RPBE gives S diffusion along the coincident-site Cu(111)/SiO2(0001) heterointerface (O-terminated α-quartz SiO2) (coincidence-site match of 4:1 surface cells, θ = 0°, SiO2 strain 2.8%, 2.8%) (remark: the same calculation in r2SCAN missed its lab check; an idealized interface) an E_m(S_Cu–V_Cu) along [-101] of 0.84 eV and an E_m(S_Cu–V_Cu) along [1-21] of 0.84 eV.

DFT-HSE06 predicts that Va_P in 3C-GaP (M_tot = 1 μ_B at q = -2, M_tot = 0 μ_B at q = -3) (remark: one charge is never the lowest (negative U); the same atoms are lower as another defect) has a generalised configuration coordinate offset ΔQ between the -2 and -3 charge states of 4.99 amu^½ Å and a largest atomic displacement between the -2 and -3 charge states of 0.30 angstrom.

HSE06 on r2SCAN geometries predicts that an O atom (bonded to 2 In and 1 Ga; 2.87 Å from the defect) at an O vacancy (charge +2; the missing O was bonded to 2 Ga and 2 Zn; nearest metals Ga at 2.1 Å, Zn at 2.2 Å, Zn at 2.3 Å, Ga at 2.4 Å and In at 3.4 Å) in non-crystalline InGaZnO4 formed by cooling at 3 kelvin per picosecond (remark: such values missed their lab check; a learned potential made the glass) has a ¹⁷O quadrupole coupling constant (C_Q) of 4.63 MHz.

r2SCAN+rVV10 gives a shorted capacitor of tetragonal (P42/nmc) HfO2 (100) between O-ended RuO2(100) electrodes (8 cation planes thick, clamped to the polar phase's lattice, pseudocubic indices, fourfold axis in the plane along the polar phase's long axis, rutile RuO2 strained to fit the film, abrupt single-domain model) (remark: not checked against measurements; the film's middle turned polar; an electrode reconstructed) an electric field across the film thickness (magnitude) of 0.4 MV/cm.

HSE06 on r2SCAN+rVV10 geometries predicts that zinc blende AlN with Ga on 4.17% of the cation sites and Y on 4.17% of the cation sites (stress-free, one quasi-random Al44Ga2Y2N48 cell) (remark: this method missed its lab check) has a theoretical band gap E_g (counting any defect levels) of 4.37 eV.

transition-state theory on PBEsol predicts that a single Cu adatom at a close-packed step on the Nb(110) surface (remark: the same calculation in r2SCAN+rVV10 missed its lab check on barriers) has a per-path rate constant for hopping along the foot of the step at 25 °C of 3.4e+06 s⁻¹, a per-path rate constant for hopping along the foot of the step at 100 °C of 5.1e+07 s⁻¹, a per-path rate constant for hopping along the foot of the step at 250 °C of 1.1e+09 s⁻¹ and a per-path rate constant for hopping along the foot of the step at 400 °C of 6.3e+09 s⁻¹.

DFT-HSE06 gives F_O–Si_Hf in hafnon (HfSiO4) (charge +2, spin 1/2, about C1 symmetry, nucleus: O with 1 Si at 1.67 Å and 1 Hf at 2.15 Å, with the most spin) an isotropic ¹⁷O hyperfine constant A_iso of -47.9 MHz, an anisotropic ¹⁷O hyperfine coupling constant b (A∥ = a + 2b) of -115 MHz, an electric quadrupole interaction constant eQV_zz/h of O-17 of -12.6 MHz, an asymmetry parameter η of 0.65, an integrated spin magnetization in the atom's Voronoi volume of 0.743 electrons and a s-orbital spin population in the atom's PAW sphere of 0.011 electrons.

DD-PBE0 on HSE06 geometries gives Ge_Al–Va_Al in w-AlN (charge -1, spin 1/2, about Cs symmetry, nucleus: N with 3 Al at 1.79 to 1.80 Å, 3.4 Å from the atom with the most spin, mean of 2 alike) a ¹⁴N isotropic hyperfine coupling constant of 3.72 MHz, a dipolar hyperfine coupling T of ¹⁴N (A∥ = A_iso + 2T) of 2.04 MHz and an integrated spin magnetization in the atom's Voronoi volume of 0.038 electrons.

PBEsol on r2SCAN geometries predicts that a vanadium interstitial defect in WN in Pm-3m, no. 221 has an atomic magnetic moment of vanadium of 0 μ_B.

rev-vdW-DF2 gives the band of the symmetric Mo-C stretch of C bonded to three Mo, O and Ru (mixed with the antisymmetric Ru-C stretch of C bonded to three Mo, O and Ru; the lower in wavenumber of 2 such; one mode per cell) at the reacting site after the step Ru(dmbd)(CO)3 → Ru(dmbd)(CO)2* + CO* (dmbd = 2,3-dimethylbutadiene) on clean Mo(110) (slab model with a cell area of 1.1 nm²) (remark: such values missed their lab check in r2SCAN+rVV10; the product may have lower forms) a wave number (harmonic) of 534 cm⁻¹.

r2SCAN-D4/SMD//B3LYP-D4 gives the aqueous oxidation of the Al-P bond of Al(OH)2(H2O)-PH2 (a cluster model of AlP) by Br2 (3 further explicit waters, etchant at 1 mol/L, multistep oxidation) (remark: this method missed its lab check; no saddle was found, so a constrained structure stands in for it; in ωB97M-V/SMD it lies below a neighboring minimum, so is no barrier from that side; includes the metal's uptake of water; the metal may hold too few waters) a free energy of TS1 with respect to the isolated reactants, P-Br bond formation plus Br-Br rupture, 25 °C of -12.8 kJ mol⁻¹ and a G(TS2) − G(separated reactants) for the Al–P bond-breaking step at 25 °C of -205.6 kJ mol⁻¹.

G0W0@ωB97X-D3(BJ)//ωB97X-D3(BJ) predicts that gaseous Ta(NtBu)Br (name: bromo(tert-butylimido)tantalum) (remark: not checked against measurements; a ground state's spin is unsure; spin-contaminated) has an ionisation energy of occupied level 1, counted from the highest, degenerate levels grouped of 7.3 eV, an ionisation energy of occupied level 2, counted from the highest, degenerate levels grouped of 9.8 eV, an ionisation energy of occupied level 3, counted from the highest, degenerate levels grouped of 11.1 eV, an ionisation energy of occupied level 4, counted from the highest, degenerate levels grouped of 12.2 eV, an ionisation energy of occupied level 5, counted from the highest, degenerate levels grouped of 12.3 eV and an ionisation energy of occupied level 6, counted from the highest, degenerate levels grouped of 12.8 eV.

DFT-PBEsol gives a perovskite (BaTiO3)_8 cell with Zn occupying 1 and Ta occupying 2 of the Ti positions (zero-stress geometry with Cm symmetry, lowest-energy atomic arrangement found, axes chosen so that a_pc ≤ b_pc ≤ c_pc) (remark: not checked against measurements) a unit-cell dimension a of 4.019 angstrom, a cell length b of 4.027 angstrom, a c lattice parameter of 4.027 angstrom, a volume per formula unit of 65.16 Å³, a ⟨B–X–B⟩ angle (B = octahedral cation, X = bridging anion) of 174.6 degrees and a maximum deviation of the cell angles from 90° of 0.1 degrees.

PBEsol on r2SCAN geometries predicts that Cd on Zr's site in ZrSi2 in Cmcm (rich limits set by the pure elements or spontaneous vacancies, ignoring other compounds) (remark: not checked against measurements) has a dissolution energy of Cd from bulk Cd (Zr-rich) of 4.76 eV and a dissolution energy of Cd from bulk Cd (Si-rich) of 2.48 eV.

DFT-HSE06 predicts that Au_Si–In_Si in diamond cubic Si (global-minimum configuration found for each charge state) has a relaxation volume in charge state +1 with the Fermi level at the valence band maximum of 14.3 Å³, a relaxation volume of the defect with charge +1, electron chemical potential at the CBM of 11.5 Å³, a minimum dE_f/dε over defect orientations for biaxial tensile strain in the (001) plane, q = +1, E_F at the VBM of -147 meV/%, a largest (most positive) strain derivative of the formation energy among defect orientations, (001) biaxial tension, charge state +1, Fermi level at the valence band maximum of -92 meV/%, a strain sensitivity of the defect formation energy under [110] uniaxial tensile stress, signed minimum over orientations (q = +1, Fermi level at VBM) of -129 meV/% and a max. dE_f/dε over orientations (uniaxial stress ∥ [110], tensile ε > 0, q = +1, E_F = E_VBM) of -9 meV/%.

LAK on r2SCAN geometries predicts that an O atom (bonded to 2 Ga and 1 Zn; 2.53 Å from the defect) at an O vacancy holding one H (charge +1; as H on metal; the missing O was bonded to 1 Ga and 2 Zn; nearest metals Zn at 2.0 Å, Ga at 2.1 Å, Zn at 2.3 Å, Ga at 2.9 Å and Ga at 3.2 Å) in amorphous Ga-Zn-O with Ga:Zn = 1:1 (remark: such values missed their lab check; a learned potential made the glass) has a ¹⁷O quadrupole coupling constant (C_Q) of 5.25 MHz.

DFT-HSE06 predicts that Sn on C's site next to a vacancy of C in C in Fd-3m (charge -1, spin 1/2, about C2h symmetry, nucleus: C with 4 C at 1.51 to 1.55 Å, 1.51 Å from the atom with the most spin, mean of 4 alike) has a carbon-13 contact hyperfine coupling of -7.43 MHz, a ¹³C anisotropic hyperfine parameter b (A∥ = a + 2b) of 0.50 MHz, an integrated spin magnetization in the atom's Voronoi volume of -0.001 electrons, a s-orbital spin population in the atom's PAW sphere of -0.001 electrons and an atomic p spin population ρ_p (PAW sphere) of -0.004 electrons.

ωB97M-V/SMD//B3LYP-D4 with no outer waters gives the aqueous-phase complexation reaction MoO(OH)3(H2O) + C6H6O2 ⇌ MoO(C6H4O2)(OH)(H2O) + 2 H2O (ligand, in any protonation state: catecholate) (remark: not checked against measurements, and ωB97M-V/SMD's mean absolute error on binding constants is 9.3 log units) a base-10 logarithm of the equilibrium constant at 25 °C of 4.6 and a standard Gibbs free energy of reaction at 25 °C of -26.5 kJ mol⁻¹.

DFT-HSE06 predicts that Cr_Mg in Mg3CdTe4 in P-43m, no. 215 (ordered phase of the alloy) (remark: this method missed its lab check on levels) has a zero-phonon line for hole capture in charge state -1 of 1.91 eV, a Franck–Condon relaxation energy on hole trapping by the -1 charge state of 0.20 eV, a mean phonon energy ħω for hole capture at q = -1 of 22 meV, a lower bound on the Huang–Rhys factor S for hole capture in charge state -1 of 9.0, a classical barrier for nonradiative hole capture in charge state -1 of 3.60 eV and a photoluminescence peak energy for radiative recombination of a valence-band hole with the defect in charge state -1 of 1.71 eV.

HISS gives the O interstitial near the SiO2/Si(001) interface (model 2) (0.1 Å into the Si from interface 1, bonded to 2 Si at charge 0, Fermi level at the VBM of Si, against O2 molecules) (remark: one site in one model; not checked against measurements) a defect formation energy in charge state 0 of -4.08 eV.

PBEsol on HSE06 geometries gives Ti_Zr–O_i in monoclinic ZrO2 in P2_1/c, no. 14 (charge -1, spin 1/2, about C1 symmetry, nucleus: Zr with 8 O at 2.07 to 2.35 Å, 2.13 Å from the atom with the most spin) (remark: this charge is never the stable one; the isotropic part lacks core polarization) a ⁹¹Zr anisotropic hyperfine coupling constant b (A∥ = a + 2b) of 0.33 MHz.

DFT-HSE06 predicts that N_O–H_i in rock-salt MgO (q = +1, S = 1/2, approximate Cs symmetry) has a total spin-up minus spin-down population of the H atoms of 0.04 electrons, a total spin-up minus spin-down population of the Mg atoms of 0.02 electrons, a total spin-up minus spin-down population of the N atoms of 0.69 electrons and a total spin-up minus spin-down population of the O atoms of 0.25 electrons.

DFT-r2SCAN gives an In atom (bonded to 5 O; 3.58 Å from the defect) at interstitial H (charge +1; as a hydroxyl; nearest metals Ga at 2.5 Å, In at 2.5 Å, Ga at 2.7 Å, In at 2.7 Å and Ga at 3.0 Å) in amorphous In-Ga-O with In:Ga = 3:1 (remark: not checked against measurements; a learned potential made the glass; includes a lasting rearrangement of the glass; without the cell's charged background, about 0.2 eV higher per unit of positive charge; with the core hole its sign may differ) an In 1s BE shift (initial state only) vs. mean In BE of the defect-free film of 0.16 eV and an In 1s binding energy shift in the initial-state approximation, relative to the same atom without the defect of 0.20 eV.

RPBE//rev-vdW-DF2 gives the reaction Hf(MeCp)(NH3)* → Hf(NH3)* + (MeCp)* on Hf/N-terminated HfN(100) (remark: the saddle has no imaginary mode on a rigid slab; DFT didn't follow the whole path) an activation energy from the adsorbed reactant of 1.44 eV.

LAK on r2SCAN geometries predicts that an O atom (bonded to 1 Ga and 3 Zn; 3.17 Å from the defect) at interstitial H (charge -1; as a hydroxyl; nearest metals Zn at 2.6 Å, Zn at 2.6 Å, Zn at 2.6 Å, Ga at 2.6 Å and Zn at 2.8 Å) in a-InGaZnO (In:Ga:Zn = 1:3:6) (remark: such values missed their lab check; a learned potential made the glass; it may ionize in a larger cell; metals trap two of the electrons, and in HSE06 such forms are almost never as stable as charge +1; includes a lasting rearrangement of the glass) has a ¹⁷O quadrupole coupling constant (C_Q) of -2.50 MHz.

r2SCAN ΔSCF predicts that an In atom (with a share of the trapped electrons; neighbours O at 2.10, 2.15, 2.21 and 2.58 Å; H at 2.30 Å; nearest metal In at 2.87 Å; 1.75 Å from the defect) at an O vacancy holding one H (charge -1; as H on metal; the missing O was bonded to 3 In; nearest metals In at 1.8 Å, In at 2.1 Å, In at 2.7 Å, In at 3.5 Å and In at 3.6 Å) in amorphous In-Zn-O with In:Zn = 2:1 (remark: not checked against measurements; a learned potential made the glass; it may ionize in a larger cell; metals trap two of the electrons, and in HSE06 such forms are almost never as stable as charge +1; without the cell's charged background, about 0.2 eV higher per unit of positive charge) has an In 3d core-level binding energy shift relative to the In average in the defect-free film of -0.55 eV.

r2SCAN+rVV10 predicts that the band of the wag of NH2 bonded to N (mixed with the antisymmetric Mo-Cl stretch of Cl bonded to Mo; skeletal bend at Mo bonded to three Cl, N and O; one mode per cell) at the reacting site after the step O-MoCl4* + N2H4 → O-MoCl3(NHNH2)* + HCl (earlier: MoCl5 binds at O-H and loses Cl as HCl) on (101) surface of α-cristobalite SiO2 with 4.9 Q³ silanols/nm² (slab model with a cell area of 1.6 nm²) (remark: the product may have lower forms) has a contribution of the assigned motion to the band of 50 %.

ωB97M-V//r2SCAN+rVV10 gives the reaction NH3(g) → NH2* + H* (dissociative adsorption; NH2 goes to the Ga atom and H to the N atom) at two top atoms that face each other across a trough (bare Ga and bare N) on clean GaN(10-10) (1.32 nm² cell) (remark: r2SCAN+rVV10 missed its lab check on barriers) a ΔE‡ (from the adsorbed state) of 0.29 eV, an apparent activation energy (TS relative to the separated reactants) of -1.33 eV and a reverse reaction barrier of 0.38 eV.

LAK on r2SCAN geometries gives a Zn atom (bonded to 5 O; 3.08 Å from the defect) at interstitial H (charge +1; as a hydroxyl; nearest metals Zn at 2.4 Å, In at 2.5 Å, In at 2.6 Å, In at 2.7 Å and In at 3.0 Å) in a-InGaZnO (In:Ga:Zn = 5:1:6) (remark: such values missed their lab check; a learned potential made the glass; the structure isn't a minimum in HSE06) a QCC C_Q for Zn-67 of -15.7 MHz.

PBEsol on rescaled r2SCAN geometries predicts that a substrate-free layer, 0.87 nm thick, parallel to the (111) plane of TiSi2 in Fddd, no. 70 (a<b<c axis convention, 14 atomic layers, both sides ending in Si with the cut 0.28 Å above the next Si layer, ordered layer of adsorbed H (4.4 atoms/nm²) on the top surface, evaluated at 300 K for current along [1-10]) (remark: not checked against measurements) has a ballistic conductance per unit width at E − E_F = -0.2 eV of 3.99 G₀/nm, a ballistic conductance per unit width at E − E_F = -0.1 eV of 3.96 G₀/nm, a ballistic conductance per unit width at E − E_F = +0.1 eV of 3.47 G₀/nm and a ballistic conductance per unit width at E − E_F = +0.2 eV of 2.92 G₀/nm.

RPBE ΔSCF on r2SCAN+rVV10 geometries predicts that a surface W atom (bonded to H and 10 W; level with the adsorbate-free surface's top heavy atom) beside intact adsorbed (benzene)(1,3-cyclohexadiene)ruthenium on clean W(110) (surface concentration Γ = 0.88 nm⁻²) (remark: its lab check passed, but had no case like this; partly dissociated, with a bond stretched by over 18%) has an E_B(W 4f7/2) (E_F = 0, calibrated to one experimental line) of 31.21 eV and a W 4f7/2 binding energy shift relative to the substrate peak of -0.18 eV.

HSE06 ΔSCF on r2SCAN+rVV10 geometries gives a surface Si atom (bonded to 3 N, and to C of the adsorbate; 0.2 Å below the adsorbate-free surface's top heavy atom) beside reacted Ta(NMe2)5 (split into C8H23N4Ta (on N and Si), H (on N) and C2H6N (on Si)) on adsorbate-free β-Si3N4(0001) (surface concentration Γ = 0.67 nm⁻²) (remark: its lab check passed, but had no case like this; the surface is metastable, as it has a lower form; other products may be lower) a Si 2p3/2 core-level binding energy (CLBE, from the surface's pre-adsorption vacuum level, aligned to one measured peak) of 106.25 eV and a Si 2p3/2 binding energy shift relative to the substrate peak of -0.56 eV.